TaN (P$\bar{6}$2m), diffusion of interstitial Si by r2SCAN meta-GGA -> q$_{Bader}$(Si) at the transition state 1.31 e, Si magnetic moment at the saddle point 0 Bohr magnetons, defect relaxation volume in the saddle-point configuration 16.5 Å3, nearest silicon-nitrogen distance at the transition state 1.72 Å, nearest silicon-tantalum distance at the transition state 2.19 Å
reaction AlH(N(CH3)2)2* → AlH(N(CH3)2)* + N(CH3)2* on Al-terminated D023-ZrAl3(110) by harmonic transition-state theory on rev-vdW-DF2 (remark: this method missed its lab check on barriers) -> lg(k$_{fwd}$/s⁻¹) at 200 °C 4.9, lg(k$_{fwd}$/s⁻¹) at 300 °C 6.5, lg(k$_{fwd}$/s⁻¹) at 400 °C 7.6, log10 of the reverse rate constant in s⁻¹ at 300 °C, per site at unit coverages 4.8, log10 of the probability of reaction per surface impingement from the gas at 300 °C 0.0
(La, Na) co-doped Ruddlesden-Popper Sr$_4$Ti$_3$O$_{10}$ (2 La and 2 Na on Sr sites per 2 formula units), lowest arrangement found, stress-free, space group Pc, the ideal Ruddlesden-Popper cell's axes a ≤ b, single domain at 0 K and fixed strain by r2SCAN+rVV10 with PBEsol's Born charges and ε∞ (remark: this method missed its lab check; the Ruddlesden-Popper cell can't hold tilts that may lower it; the cell is polar, so this may be a frozen ferroelectric's response; its symmetry isn't settled; its force constants are noisier than usual) -> mean static dielectric constant ε$_0$ 71.9, static κ along the a axis 98.3, static dielectric tensor component ε$_{bb}$ 98.3, ε$_c$(0) 19.2
α-SiO$_2$ (cristobalite) (101) functionalized with 4.9 NH$_2$ groups per nm², etch step (*O)3Si(NH2) + HF(g) + HF(g) → (*O)3SiF + HF(g) + NH3(g) (HF replacing NH2, with a second HF as the proton's relay), 1.63 nm² cell by HSE06-D3(BJ)//r2SCAN+rVV10 (remark: the surface is metastable, as it has a lower form) -> calculated energy gap E$_g$ of the thin slab with its surface states prior to the reaction 6.05 eV, slab HOMO energy vs. vacuum before the reaction step -6.70 eV, slab LUMO energy vs. vacuum before the reaction step -0.64 eV, calculated E$_{LUMO}$ − E$_{HOMO}$ of the reacted thin slab (surface states counted, any gas product removed) 5.92 eV, slab HOMO energy vs. vacuum after reaction, with any gas-phase product removed -6.76 eV, vacuum-referenced energy of the slab's lowest unoccupied state after reaction and desorption of any volatile product -0.85 eV
single Sn adatom on W(110)-(2×1)-O with 0.5 ML of O in threefold hollow sites, unreacted with the surface by DFT (PBEsol) (remark: the same calculation in r2SCAN+rVV10 missed its lab check; the program warned about an electronic state) -> energy required to remove the adatom from the surface to vacuum as a free atom 3.72 eV
Ni$_3$Si (Pm$\bar{3}$m), Au substitutional on Ni (AuNi), rich limits set by the pure elements or spontaneous vacancies, ignoring other compounds by optB86b-vdW on r2SCAN geometries (remark: not checked against measurements) -> dissolution energy of Au from bulk Au (Ni-rich) 1.35 eV, dissolution energy of Au from bulk Au (Si-rich) 0.75 eV
a free-standing (111) film of 4 cation layers cut from brookite (Pbca) TiO2, indexed on a 9.2 × 5.4 × 5.1 Å cell, with 4 HF taken up on each face per 74 Å² cell by LDA on r2SCAN+rVV10 geometries (remark: not checked against measurements) -> specific surface energy (mean of both faces, relative to the crystal and free HF at 0 K) -0.43 J/m², [E(slab + n HF) − E(bare slab) − n E(HF)]/n -1.788 eV
wurtzite GaN (P63mc), B on Ga's site next to Fe on Ga's site, charge 0, spin 5/2, about C1 symmetry, nucleus: Ga with 4 N at 1.95 to 1.96 Å, 3.24 Å from the atom with the most spin by HSE06 hybrid DFT (remark: the isotropic part lacks core polarization) -> ⁶⁹Ga A-tensor eigenvalue of least magnitude 4.49 MHz, middle principal value of A(⁶⁹Ga) by magnitude 5.18 MHz, largest-magnitude principal value of the ⁶⁹Ga hyperfine tensor 7.65 MHz
NbN (P-6m2), O trapped at a vacancy of Nb, O next to 2 Nb and 4 N, including the vacancy's formation, O taken from H2O with release of H2, removed Nb referred to the pure element by r2SCAN+rVV10 on rescaled r2SCAN geometries (remark: not checked against measurements) -> solution energy without ZPE correction 5.59 eV, energy of solution corrected for zero-point vibrations using r2SCAN frequencies 5.39 eV
the aqueous cleavage of the Si-O bond of SiH2(GeH3)-OH (a cluster model of SiGe) by water, 3 further explicit waters, in pure water, an alternative to the lowest path found, direct path with no adduct by DLPNO-CCSD(T)/CBS//B3LYP-D4 plus ωB97M-V/SMD solvation (remark: this method missed its lab check) -> maximum Gibbs energy rise from the reactants or any minimum to a later transition state at 25 °C 106.2 kJ mol⁻¹
amorphous indium gallium zinc oxide with an atomic ratio of In:Ga:Zn = 2:3:1, In atom (bonded to 5 O; 2.66 Å from the defect) at interstitial H (charge +1; as a hydroxyl; nearest metals Ga at 2.5 Å, In at 2.7 Å, In at 2.9 Å, Zn at 3.1 Å and Ga at 3.1 Å) by r2SCAN meta-GGA (remark: such values missed their lab check, which had only other elements; a learned potential made the glass; the sign means little, as η is near 1) -> ¹¹⁵In nuclear quadrupole coupling constant (C_Q) -172 MHz, η (EFG) 0.91
interfacial Rh in the Cu(111)/bcc-Ta(110) coincidence-lattice supercell, one solute atom per 0.78 nm², matched at 14:10 surface cells, rotated by 10.2°, Ta strained by 3.1% and -2.7% by r2SCAN meta-GGA (remark: this method missed its lab check; an idealized interface, with no sites tried inside the Ta; the conductor would break within itself first) -> Rice-Wang ΔW$_{sep}$ per solute, solute retained on the cleaved Ta surface (< 0 embrittling) -0.17 eV, change in work of separation per area for cleavage that leaves the solute on tantalum -0.04 J/m²